Simulation summary

hafnium tantalum silicide HfTaSi (P4/nmm, no. 129), (1 0 0) slab, t_film = 5.7 Å by SCAN+rVV10 -> electronic density of states near the Fermi level (within about 0.2 eV) 0.942 states/eV per atom
copper nickel tin antimonide CuNi₃Sn₂Sb (Cm, no. 8), (0 1 0) slab, t_film = 8.0 Å by r2SCAN meta-GGA -> electronic density of states near the Fermi level (within about 0.2 eV) 0.614 states/eV per atom
MgRuNiGa intermetallic (F-43m, no. 216), (1 1 0) slab, t_film = 8.4 Å by DFT (PBEsol) (remark: doubtful) -> electronic density of states near the Fermi level (within about 0.2 eV) 0.803 states/eV per atom
CoSn₂ intermetallic (I4/mcm, no. 140) by r²SCAN+rVV10 -> electronic density of states near the Fermi level (within about 0.2 eV) 0.441 states/eV per atom
Au2Cu, (001) film, about 11 Å thick, with Ag for the outermost Au by HSE06 hybrid DFT (remark: doubtful) -> electronic density of states near the Fermi level (within about 0.2 eV) 0.266 states/eV per atom
Sc₃Ru₂Cu intermetallic (P4/mmm, no. 123), (1 1 0) slab, t_film = 9.1 Å by r²SCAN-L (remark: doubtful) -> electronic density of states near the Fermi level (within about 0.2 eV) 0.697 states/eV per atom
Si₂C(1 1 0) surface (P2/m, no. 10), t_film = 7.7 Å by SCAN+rVV10 -> electronic density of states near the Fermi level (within about 0.2 eV) 0.188 states/eV per atom
lanthanum nickel phosphide La₂Ni₄P₃ (I-4m2, no. 119), (1 0 0) slab, t_film = 7.9 Å by r2SCAN meta-GGA -> electronic density of states near the Fermi level (within about 0.2 eV) 0.634 states/eV per atom